the gas-phase dissociative electron attachment e⁻ + PI → P + I⁻ / B2GP-PLYP-D3(BJ)//ωB97X-D3(BJ) (remark: not checked against measurements) / reaction threshold energy from thermochemistry at 0 K -0.79 eV
dissociation of an isolated WClBr molecule into WBr and Cl⁻ upon capture of a free electron / ωB97M-V//ωB97X-D3(BJ) (remark: not checked against measurements; a ground state's spin is unsure) / reaction threshold energy from thermochemistry at 0 K 0.96 eV
electron-induced heterolytic cleavage NbO2Cl → NbOCl⁺ + O⁻ in the gas phase / CCSD(T)//ωB97X-D3(BJ) (remark: not checked against measurements; some of this molecule's thresholds have a large triples correction) / reaction threshold energy from thermochemistry at 0 K 13.32 eV
dissociative electron capture by gaseous GaH2(OH2) to form atomic hydrogen and GaH(OH2)⁻ (a loose cluster of fragments) / ωB97M-V//ωB97X-D3(BJ) (remark: not checked against measurements) / reaction threshold energy from thermochemistry at 0 K 1.53 eV
dissociation of an isolated VOBr molecule into VBr and O⁻ upon capture of a free electron / ωB97M-V//ωB97X-D3(BJ) (remark: not checked against measurements; unsure, as CCSD(T) disagrees) / reaction threshold energy from thermochemistry at 0 K 4.82 eV
the gas-phase dissociative ionization e⁻ + TaOF3 → TaF3 + O⁺ + 2 e⁻ / r2SCAN-D4//ωB97X-D3(BJ) (remark: not checked against measurements) / reaction threshold energy from thermochemistry at 0 K 21.93 eV
the gas-phase dissociative electron attachment e⁻ + NMe2Pr → nPr⁻ + NMe2, parent molecule: N,N-dimethylpropylamine / CCSD(T)//ωB97X-D3(BJ) (remark: not checked against measurements) / reaction threshold energy from thermochemistry at 0 K 3.35 eV
dissociative electron attachment to gas-phase CFClI2 yielding CClI2⁻ + F / B2GP-PLYP-D3(BJ)//ωB97X-D3(BJ) (remark: not checked against measurements) / reaction threshold energy from thermochemistry at 0 K 1.96 eV
O-atom loss on electron ionization of gaseous POBr (products: PBr⁺ + O + 2 e⁻) / r2SCAN-D4//ωB97X-D3(BJ) (remark: not checked against measurements) / reaction threshold energy from thermochemistry at 0 K 15.45 eV
gas-phase dissociative ionization e⁻ + SiH3(OPh) → SiH2(OPh)⁺ + H + 2 e⁻ / ωB97M-V//ωB97X-D3(BJ) (remark: not checked against measurements) / reaction threshold energy from thermochemistry at 0 K 10.88 eV
the gas-phase dissociative ionization e⁻ + TaI3 → TaI2 + I⁺ + 2 e⁻ / ωB97M-V//ωB97X-D3(BJ) (remark: not checked against measurements; includes a large, rough spin-orbit shift; a ground state's spin is unsure) / reaction threshold energy from thermochemistry at 0 K 13.63 eV
the gas-phase dissociative electron attachment e⁻ + CF2ClI → CFClI⁻ + F / r2SCAN-D4//ωB97X-D3(BJ) (remark: not checked against measurements) / reaction threshold energy from thermochemistry at 0 K 2.41 eV